Ni2FeS4 (space group #227) by r²SCAN => Ni 3d PDOS at EF (states/eV/Ni atom) 0.33, Fe 3d PDOS at EF (states/eV/Fe atom) 0.62, S 3p PDOS at EF (states/eV/S atom) 0.44